Crystal & Symmetry & System & Functional & Remark & Result \\
\hline
Nb at the Pd site of monolayer PdSe$_{2}$ in the pentagonal phase (free-standing) & - & - & r2SCAN+rVV10 with spin–orbit coupling & such values missed their lab check & (+/0) level relative to the valence band maximum 0.19 eV; (+/0) level's depth below the conduction band minimum 1.41 eV; vacuum-referenced (+1/0) charge transition level -5.41 eV \\
alpha-Al$_{2}$O$_{3}$ & - & defect pair of a substitutional carbon impurity at the aluminum site and a vacancy on the oxygen sublattice (C$_\text{Al}$–V$_\text{O}$), total magnetic moment 1 μB for q = -2 and 0 μB for q = -3, metastable configuration at q = -2 & HSE06 & it has rearranged away from the named sites; the same atoms are lower as another defect; one charge is never the lowest (negative U) & (2-/3-) level relative to the valence band maximum 2.77 eV; (2-/3-) level's depth below the conduction band minimum 5.34 eV \\
ZnO & - & defect pair of a substitutional magnesium impurity at the zinc site and a vacancy on the oxygen sublattice (Mg$_\text{Zn}$–V$_\text{O}$), spin-polarized, total moment 0 μB at charge state +2 and 1 μB at charge state +1 & r2SCAN & one charge is never the lowest (negative U); the pair isn't bound at some charges; this method missed its lab check & (2+/+) level relative to the valence band maximum 1.11 eV; (2+/+) level's depth below the conduction band minimum 0.15 eV \\
InAlP$_{2}$ & P$\bar{4}$m2, tetragonal & tungsten interstitial defect (W$_\text{i}$) & DD-RSH-CAM & a lower state may be missing; spin-orbit coupling matters here, and is left out; less sure for a partly filled d or f shell; this method missed its lab check & (2+/+) level relative to the valence band maximum 0.84 eV; (2+/+) level's depth below the conduction band minimum 1.54 eV; (+/0) level relative to the valence band maximum 1.37 eV; (+/0) level's depth below the conduction band minimum 1.01 eV \\
MgZn$_{7}$Se$_{8}$ & F$\bar{4}$3m, cubic & substitutional lead impurity at the zinc site (Pb$_\text{Zn}$), atomically ordered alloy, substitution at the 4b Wyckoff site, 4 neighbouring Se atoms, average site–Se distance 2.47 Å & DD-RSH-CAM & spin-orbit coupling matters here, and is left out & (2+/+) level relative to the valence band maximum 0.82 eV; (2+/+) level's depth below the conduction band minimum 2.38 eV; (+/0) level relative to the valence band maximum 1.40 eV; (+/0) level's depth below the conduction band minimum 1.80 eV \\
monoclinic HfO2 & P21/c & Sn on Hf's site next to Ta on Hf's site, net spin 1 μB at charge 0 and 0 μB at charge -1 & HSE06 & one charge is never the lowest (negative U) & (0/-) level relative to the valence band maximum 4.06 eV; (0/-) level's depth below the conduction band minimum 1.66 eV \\
O interstitial in an amorphous Ga-Zn mixed oxide (Ga:Zn = 1:5 by moles of metal) & - & where at net charge 0 the defect is a peroxide dumbbell, its two O ends bound to Zn at 1.93/2.08 Å and 1.94/1.98 Å respectively & r2SCAN & a learned potential made the glass; not checked against measurements, and a related check on crystals missed; a single hole may be bound too weakly; one site in one model; includes a lasting rearrangement of the glass; a lower form of another sort isn't counted; the holes would rather be in the valence band & (-/2-) level relative to the valence band maximum -0.27 eV \\
AlN & - & substitutional phosphorus impurity at the aluminum site (P$_\text{Al}$), spin-polarized, total moment 0 μB at charge state 0 and 1 μB at charge state -1 & DD-r2SCAN & one charge is never the lowest (negative U) & (0/-) level relative to the valence band maximum 5.36 eV; (0/-) level's depth below the conduction band minimum 1.28 eV \\
Si2CN4 & Aea2 & interstitial Ru & HSE06 & a lower state may be missing; less sure for a partly filled d or f shell; a charge may not be stable; the carriers may be the host's own; the host's gap may be too narrow; this method missed its lab check & (3+/2+) level relative to the valence band maximum 0.07 eV; (3+/2+) level's depth below the conduction band minimum 5.71 eV; (2-/3-) level relative to the valence band maximum 5.18 eV; (2-/3-) level's depth below the conduction band minimum 0.60 eV; (3-/4-) level relative to the valence band maximum 5.21 eV; (3-/4-) level's depth below the conduction band minimum 0.57 eV \\
stibnite Sb2S3 & Pnma & interstitial As & HSE06 & a lower state may be missing; a charge may not be stable; an unsure finite-size correction; this method missed its lab check & (5+/3+) level relative to the valence band maximum 0.21 eV; (5+/3+) level's depth below the conduction band minimum 1.62 eV \\
GaN & - & defect pair of a substitutional scandium impurity at the gallium site and interstitial nitrogen (Sc$_\text{Ga}$–N$_\text{i}$), spin-polarized, total moment 2 μB at charge state +1 and 1 μB at charge state 0 & DD-r2SCAN & - & (+/0) level relative to the valence band maximum 1.65 eV; (+/0) level's depth below the conduction band minimum 2.04 eV \\
2H-WS2 & P63/mmc & Ti on W's site, net spin 0 μB at charge 0 and 1 μB at charge -1 & DD-r2SCAN & - & (0/-) level relative to the valence band maximum 0.20 eV; (0/-) level's depth below the conduction band minimum 1.31 eV \\
zincblende SiGe & - & defect pair of a substitutional gallium impurity at the silicon site and a hydrogen interstitial defect (Ga$_\text{Si}$–H$_\text{i}$), ordered-alloy cell, spin magnetization 1 μB with defect charge -1 and 0 μB with defect charge -2, defect charge -1 taken in a metastable atomic arrangement & HSE06 & one charge is never the lowest (negative U); the pair isn't bound at some charges; depends on the cell's size & (-/2-) level relative to the valence band maximum 0.46 eV; (-/2-) level's depth below the conduction band minimum 0.63 eV \\
Ge & - & divacancy (V$_\text{Ge}$–V$_\text{Ge}$), spin-polarized, total moment 1 μB at charge state -1 and 2 μB at charge state -2 & HISS & the spin is unsure; this method missed its lab check & (-/2-) level relative to the valence band maximum 0.56 eV; (-/2-) level's depth below the conduction band minimum 0.51 eV \\
MgZnSe$_{2}$ & P$\bar{4}$m2, tetragonal & substitutional niobium impurity at the zinc site (Nb$_\text{Zn}$), atomically ordered alloy & DD-RSH-CAM & less sure for a partly filled d or f shell & (3+/2+) level relative to the valence band maximum 0.34 eV; (3+/2+) level's depth below the conduction band minimum 3.42 eV; (2+/+) level relative to the valence band maximum 0.93 eV; (2+/+) level's depth below the conduction band minimum 2.82 eV; (+/0) level relative to the valence band maximum 2.85 eV; (+/0) level's depth below the conduction band minimum 0.91 eV \\
YAG (Y$_{3}$Al$_{5}$O$_{12}$) & Ia$\bar{3}$d, cubic & argon interstitial defect (Ar$_\text{i}$) & DD-RSH-CAM & the carriers may be the host's own; a lower state may be missing; the guest may have taken a host atom's site; the host's gap may be too wide; this method missed its lab check & (2+/0) level relative to the valence band maximum 3.93 eV; (2+/0) level's depth below the conduction band minimum 4.15 eV \\
cubic Sc$_{2}$O$_{3}$ & - & substitutional barium impurity at the scandium site (Ba$_\text{Sc}$), site 8a, first coordination shell 6 × O, average site–O distance 2.12 Å & r2SCAN with HSE06 band edges + a polaron self-interaction correction & a charge may not be stable; the host's gap may be too narrow; the carriers probably lie mostly on the host's atoms; this method missed its lab check & (0/-) level relative to the valence band maximum 1.16 eV; (0/-) level's depth below the conduction band minimum 4.54 eV \\
Zn4SeS3 & P-43m & interstitial Ni, an ordered alloy & HSE06 & a lower state may be missing; less sure for a partly filled d or f shell; the host's gap may be too narrow; this method missed its lab check & (2+/+) level relative to the valence band maximum 0.43 eV; (2+/+) level's depth below the conduction band minimum 2.61 eV; (+/0) level relative to the valence band maximum 2.15 eV; (+/0) level's depth below the conduction band minimum 0.88 eV \\
rhombohedral LaAlO3 & R-3c & Bi on La's site & r2SCAN with HSE06 band edges & spin-orbit coupling matters here, and is left out; r2SCAN misplaces the host's 4f levels; a charge may not be stable; a less sure level; the host's gap may be too narrow & (-/2-) level relative to the valence band maximum 5.16 eV; (-/2-) level's depth below the conduction band minimum 0.16 eV \\
Si & - & defect pair of a substitutional zinc dopant and a hydrogen interstitial defect (Zn$_\text{Si}$–H$_\text{i}$), lowest-energy configuration for each charge state & HSE06 & - & (0/-) level relative to the valence band maximum 0.28 eV; pressure coefficient of the (0/-1) charge transition level with respect to the valence band edge -5 meV/GPa; pressure coefficient of the (0/-1) transition level relative to the conduction band, as depth below the CBM -13 meV/GPa \\
GaP & - & defect pair of a substitutional cadmium impurity at the gallium site and a substitutional magnesium impurity at the gallium site (Cd$_\text{Ga}$–Mg$_\text{Ga}$), lowest-energy configuration for each charge state & r2SCAN & not checked against measurements & (0/-) level relative to the valence band maximum 0.02 eV; pressure coefficient of the (0/-1) charge transition level with respect to the valence band edge 0 meV/GPa; pressure coefficient of the (0/-1) transition level relative to the conduction band, as depth below the CBM -19 meV/GPa \\
AlAs & - & defect pair of a substitutional beryllium impurity at the aluminum site and a vacancy on the arsenic sublattice (Be$_\text{Al}$–V$_\text{As}$), lowest-energy configuration for each charge state & HSE06 & not checked against measurements & (0/-) level relative to the valence band maximum 1.73 eV; pressure coefficient of the (0/-1) charge transition level with respect to the valence band edge -22 meV/GPa; pressure coefficient of the (0/-1) transition level relative to the conduction band, as depth below the CBM 1 meV/GPa \\
Se-substitutional I in freestanding ML 1T-PtSe$_{2}$ & - & - & HSE06 & a charge is only barely stable; such values missed their lab check & (0/-) level relative to the valence band maximum 1.86 eV; (0/-) level's depth below the conduction band minimum 0.12 eV; vacuum-referenced (0/-1) charge transition level -4.28 eV \\
Zn-on-B substitutional defect paired with a neighbouring H adatom in unsupported monolayer h-BN & - & - & r2SCAN+rVV10 with spin–orbit coupling & such values missed their lab check & (+/0) level relative to the valence band maximum -0.50 eV; vacuum-referenced (+1/0) charge transition level -6.54 eV; (0/-) level relative to the valence band maximum 3.61 eV; vacuum-referenced (0/-1) charge transition level -2.43 eV; (-/2-) level relative to the valence band maximum 5.49 eV; vacuum-referenced (-1/-2) charge transition level -0.55 eV \\
rhombohedral BaTiO$_{3}$ & R3m, rhombohedral & substitutional nitrogen impurity at the oxygen site (N$_\text{O}$) & HSE06 & an unsure finite-size correction; the host's gap is unsure; not checked against measurements & (5+/4+) level relative to the valence band maximum 0.79 eV; (5+/4+) level's depth below the conduction band minimum 3.36 eV \\
anatase TiO$_{2}$ & - & substitutional nitrogen impurity at the oxygen site (N$_\text{O}$), spin-polarized, total moment 0 μB at charge state +5 and 1 μB at charge state +4 & DD-r2SCAN & it has rearranged away from the named sites; one charge is never the lowest (negative U) & (5+/4+) level relative to the valence band maximum 2.25 eV; (5+/4+) level's depth below the conduction band minimum 1.72 eV \\
rutile SnO$_{2}$ & - & defect pair of a substitutional aluminum impurity at the tin site and a substitutional indium impurity at the tin site (Al$_\text{Sn}$–In$_\text{Sn}$), lowest-energy configuration for each charge state & HSE06 & the pair may not be bound; not checked against measurements & (-/2-) level relative to the valence band maximum 1.42 eV; pressure coefficient of the (-1/-2) charge transition level with respect to the valence band edge 1 meV/GPa; pressure coefficient of the (-1/-2) transition level relative to the conduction band, as depth below the CBM 54 meV/GPa \\
GaSb & - & substitutional copper impurity at the gallium site (Cu$_\text{Ga}$), lowest-energy configuration for each charge state & DD-r2SCAN & not checked against measurements & (-/2-) level relative to the valence band maximum 0.21 eV; pressure coefficient of the (-1/-2) charge transition level with respect to the valence band edge 6 meV/GPa; pressure coefficient of the (-1/-2) transition level relative to the conduction band, as depth below the CBM 139 meV/GPa \\
ZrSiO4 & I41/amd & W on Si's site & r2SCAN with HSE06 band edges & spin-orbit coupling matters here, and is left out; less sure for a partly filled d or f shell; the carriers may be the host's own; a charge may not be stable; the host's gap may be too narrow & (-/3-) level relative to the valence band maximum 5.76 eV; (-/3-) level's depth below the conduction band minimum 0.69 eV \\
rocksalt PbSe & - & silicon interstitial defect (Si$_\text{i}$) & DD-RSH-CAM & a lower state may be missing; spin-orbit coupling matters here, and is left out; this method missed its lab check & (4+/2+) level relative to the valence band maximum 0.36 eV; (4+/2+) level's depth below the conduction band minimum 0.18 eV \\
HfZrO$_{4}$ & Cmmm, orthorhombic & substitutional manganese impurity at the zirconium site (Mn$_\text{Zr}$) & r2SCAN with HSE06 band edges & less sure for a partly filled d or f shell; a charge may not be stable; the carriers may be the host's own; the host's gap may be too narrow; this method missed its lab check & (2+/0) level relative to the valence band maximum 0.17 eV; (2+/0) level's depth below the conduction band minimum 5.13 eV \\
4H-SiC & P63mc & B on C's site next to a vacancy of Si, on the hexagonal site of Si and the quasi-cubic site of C, net spin 0 μB at charge +3 and 1 μB at charge +2 & HSE06 & it has rearranged away from the named sites; the spin is unsure; may be a broken-symmetry spin state; one charge is never the lowest (negative U) & (3+/2+) level relative to the valence band maximum 0.65 eV; (3+/2+) level's depth below the conduction band minimum 2.49 eV \\